ordered W0.5Mo0.5Te2 (space group Cmm2), two-dimensional crystal, 2-layer-thick film by rev-vdW-DF2 -> ionization potential 4.83 eV
TaNb2Mo3 (space group P4/mmm), (101) surface, 9.1 Å film by DFT-r2SCAN -> average nearest-neighbor distance ⟨dNN⟩ 2.674 Å, film thickness measured between the outermost atomic centers 7.772 Å, shortest interatomic contact 2.599 Å
Al1 B1 N1 P1 (space group R3m), neutral vacant B site (Va_B), 64-atom supercell, referenced to the pure elements by DFT (LDA) (remark: doubtful: it includes the strain energy of another functional's geometry) -> formation energy 3.32 eV
Ga3 In1 Se3 Te1 (space group P3m1), Bi at the Te position (Bi_Te), on 1 of 4 sublattice sites by rVV10 -> ΔE_sub 1.27 eV
Cu1 Ga2 La1 Zn1 (space group I-4m2) by PET-MAD-S 1.6 (machine-learned potential) -> formation energy per atom -0.54 eV per atom
La3 Pd5 Si1 (space group C2/m), Pt at the Pd position (Pt_Pd) (12-fold site), on 1 of 20 sublattice sites by DFT-r2SCAN -> ΔE_sub -0.55 eV
Ir2Ni (space group Pnma), (001) surface, 15.8 Å film by DFT-PBEsol -> theoretical energy band gap 0.00 eV
Al4 Co1 Pt2 (space group C2/m) by optPBE-vdW -> density of states N(E) averaged over approximately EF ± 0.4 eV 0.245 states/eV per atom